DFT results

[HSE06 with spin-orbit coupling] Ba₄SbTe₂F₇ (space group R3m): HSE06 lowest direct band gap minus fundamental band gap, both including spin–orbit coupling = 0.46 eV, HSE06 VBM valley splitting = 138 meV
[r2SCAN meta-GGA] BaTa₂Nb₂O₆ (space group P4/mmm): net spin moment = 0.00 Bohr magnetons per atom
[r²SCAN+rVV10] HgCd (space group P6/mmm): cell volume per atom = 24.2 Å³ per atom
[r2SCAN meta-GGA] Na₂MgSnS₄ (space group P2/m): net spin moment = 0.00 Bohr magnetons per atom